formula & system & functional & remark & thermodynamic threshold energy at 0 K [eV] \\
\hline
gas-phase dissociative ionization e⁻ + AcOEt → CH3CH2OCO + CH3⁺ + 2 e⁻ & parent molecule: ethyl acetate & r2SCAN-D4//ωB97X-D3(BJ) & - & 13.84 \\
gas-phase dissociative ionization e⁻ + LaMe2(OH) → LaMe(OH) + CH3⁺ + 2 e⁻ & - & ωB97M-V//ωB97X-D3(BJ) & not checked against measurements & 12.44 \\
gas-phase dissociative ionization e⁻ + Si(OH)2(OEt) → Si(OH)(OEt) + OH⁺ + 2 e⁻ & - & ωB97M-V//ωB97X-D3(BJ) & not checked against measurements & 16.19 \\
gas-phase ion-pair formation e⁻ + WOCl4(NHMe2) → WOCl3(NHMe2)⁺ + Cl⁻ + e⁻ & - & PBE0-D3(BJ)//ωB97X-D3(BJ) & not checked against measurements & 6.37 \\